Simulation summary

- TbSc4S5 (R-3m): PBEsol logarithmic average phonon frequency ω_log 17.3 meV, London magnetic penetration depth of the defect-free crystal 41 nm, clean-limit coherence length 112 nm, relative spread of the superconducting gap Δ_k across the Fermi surface 51 %, product λ⟨ω²⟩ of EPC constant and mean square phonon frequency 305 meV²